According to vdW-DF2, Sc2AgGa (space group P4/mmm) has a DOS within ~0.4 eV of E_F of 0.850 states/eV per atom. At the DFT-PBEsol level, Pt3Cu4 (space group R3m) shows a DOS within ~0.2 eV of E_F of 0.501 states/eV per atom. At the DFT-r2SCAN level, a (10-11)-oriented Ti6Ni7 surface (space group R-3m) (thickness t = 4.0 Å) shows a workfunction of 4.1 eV. According to DFT-PBEsol, a v_P^{0} center in indium orthophosphate (space group I4_1/amd) (36-atom cell, chemical potentials of the pure elements) has a formation energy E_f of 11.8 eV. According to DFT-r2SCAN, a Ga_Pb center in CaPb4S5 (space group I4/m) (sublattice concentration 1/12) has a ΔE_sub of 1.2 eV. At the DFT-PBEsol level, Ta3Fe7CoSn (space group R3m) shows a crystal density of 12.07 g cm⁻³, an average nearest-neighbour interatomic distance of 2.502 angstrom, a unit-cell edge length a of 4.752 angstrom, a c of 23.45 angstrom, an average distance between Fe and its 6 nearest neighbours of 2.377 angstrom and an average distance between Co and its 6 nearest neighbours of 2.418 angstrom. According to DFT-HSE06, the (001) surface of Ru4Ni3 (space group C2/m) (15.2 Å film) has a calculated E_g of 0.0 eV. According to MACE-MPA-0 (machine-learned potential), a Ti_Sr^{0} center (site 2 of 2) in Sr3NbTi2O9 (space group P-3m1) (30-atom cell, chemical potentials of the pure elements) has a formation energy E_f of 3.6 eV. According to TM, MgYRh (space group Pnma) (remark: doubtful: it includes the strain energy of another functional's geometry) has a ΔH_f of -0.6 eV per atom. According to SevenNet-l3i5 (machine-learned potential), Ni2InSn3 (space group Pn-3m) has a ΔH_f of -0.2 eV per atom. At the DFT (LDA) level, a H_i^{0} center in SrMnTeO6 (space group P312) (27-atom cell, chemical potentials of the pure elements) (remark: doubtful: it includes the strain energy of another functional's geometry) shows a formation energy E_f of -0.3 eV. According to DFT-HSE06, Sc3PdO (space group Cmcm) has a DOS within ~0.2 eV of E_F of 0.639 states/eV per atom. At the DFT-HSE06 level, a (1 0 0)-oriented Cs2SnCl3Br surface (space group I4mm) (thickness t = 8.2 Å) shows a calculated E_g of 2.9 eV. At the DFT-r2SCAN level, a v_Al^{0} center in In5Al (space group Cmmm) (36-atom supercell) shows an average outward relaxation of the first-neighbor shell around the defect of 0.071 angstrom and a maximum host-atom displacement of 0.765 angstrom. At the r²SCAN+D3(BJ)-ATM level, the (010) surface of CuAl2Se3I (space group Cm) (5.8 Å film) shows an E_surf of 0.7 J/m². At the HSE06+SOC level, a Cu_Pd center in CsPdCl3 (space group Ibam) (sublattice concentration 1/8) shows a calculated energy separation between the highest filled and lowest empty states of 2.794 eV, a total spin magnetic moment of the cell of 0.999 μ_B, a highest spin moment of any atom of 0.599 μ_B and a maximum absolute m_orb over all atomic sites of 0.113 μ_B. At the PBEsol+DMFT level, a 2D form of NbCo2Te3 (space group P2_1/m) (1-layer-thick film) shows a max. long-lived d moment (PM state) of 1.070 μ_B, a maximum equal-time d-shell moment of 1.752 μ_B and a quasiparticle mass enhancement of 2.166. According to EV93, a (1 0 0)-oriented ordered In0.5Ga0.5S0.5Se0.5 surface (space group P2/m) (thickness t = 9.4 Å) has a workfunction of 4.2 eV. At the HLE17 level, MgHgPbSiP4 (space group I-4) shows an electron effective mass of 0.12 m_0. At the PBEsol+DMFT level, Mn2Fe9Pt (space group P2/m) shows a max. long-lived d moment (PM state) of 2.101 μ_B and a maximum equal-time d-shell moment of 2.775 μ_B. According to DFT-r2SCAN, a v_Ca^{0} center in Ca2MgAu (space group P4/mmm) (32-atom supercell) has an average outward relaxation of the first-neighbor shell around the defect of -0.106 angstrom and a maximum host-atom displacement of 1.639 angstrom. At the DFT-r2SCAN level, a Te_Pb^{0} center in Pb3Mn3P2TeO14 (space group P321) (46-atom supercell) (remark: not the ground state) shows a total spin magnetic moment of the cell of 30 μ_B and a highest spin moment of any atom of 4.236 μ_B. At the MVS level, Hf3AuN (space group Pm-3m) shows a DOS within ~0.4 eV of E_F of 0.481 states/eV per atom. According to DFT-HSE06, Ca3Hg2AsP3 (space group Cm) has a ΔH_f of -0.7 eV per atom. At the MS0 level, a sheet of PbMn2I6 (space group C2/m) (2 layers) shows a VBM depth below vacuum of 6.1 eV. According to DFT-r2SCAN, Al substituting for Ge in SrLaAuGe (space group F-43m) (1 in 8) has a DOS within ~0.4 eV of E_F of 0.284 states/eV per atom. At the DFT-r2SCAN level, a 2D form of ordered HfSTe0.25Se0.75 shows a calculated E_g of 0.9 eV. At the DFT-HSE06 level, a Sn_In^{0} center (site 3 of 3) in Au4In3Sn3Sb2 (space group Cm) (36-atom cell, chemical potentials of the pure elements) (remark: doubtful: it includes the strain energy of another functional's geometry) shows a formation energy E_f of 0.3 eV. According to DFT-r2SCAN, a (1 0 0)-oriented W6Mo surface (space group Fmmm) (thickness t = 7.9 Å) has a calculated E_g of 0.0 eV. At the BLYP level, a (11-20)-oriented BaPdSbO6 surface (space group P312) (thickness t = 10.5 Å) shows a VBM depth below vacuum of 6.5 eV. According to PET-OMAD-S (machine-learned potential), Hf6In2N (space group P-3m1) has a frequency of the lowest Γ-point optical mode (negative values denote imaginary frequencies) of 72.49 1/cm. At the MS-PBEl level, a v_N^{0} center in InAlNSb (space group P3m1) (36-atom supercell) shows a DOS within ~0.4 eV of E_F of 0.221 states/eV per atom.